The etch step (*Ge)2Ge(OH)2 + H2O(g) → (*Ge)Ge(OH)3 + *GeH (H2O breaking the Ge-Ge back bond; once the site has reacted with 1 H2O) on H-Ge(111) surface with each top Ge atom singly terminated (cell area 1.25 nm²) was studied in r²SCAN+rVV10, where its interatomic distance between the newly bonded Ge and O atoms in the product equals 1.79 angstrom and its interatomic distance between the newly bonded Ge and H atoms in the product equals 1.52 angstrom.